Within CAM-B3LYP, cesium lithium magnesium sulfide (CsLiMgS₂) (I4̄m2) is found to have a calculated energy gap of 7.41 eV.